discandium carbide (Sc2C) in Fd-3m, #227 by DFT (LDA) (remark: doubtful: it includes the strain energy of another functional's geometry) => formation energy per atom -0.48 eV per atom
V2Al in I4/mmm by AM05 => DOS near E_F (about ±0.2 eV) 0.902 states/eV per atom, Fermi velocity averaged over the Fermi surface 2.812 10⁵ m/s
CuPt3 in Pmmm, #47 by PET-OMAD-S (machine-learned potential) (remark: without LO-TO splitting) => highest-frequency Γ mode without LO–TO splitting 206 cm-1
Ta2W2Mo in C2/m, #12 by DFT (PBEsol) => DOS near E_F (about ±0.2 eV) 0.487 states/eV per atom, G_Hill 106.4 GPa, Young's modulus (Voigt–Reuss–Hill average) 281.8 GPa, VRH Poisson's ratio 0.325, longitudinal wave velocity of the polycrystalline aggregate 4.931 km s⁻¹, S-wave velocity of the polycrystalline material 2.512 km s⁻¹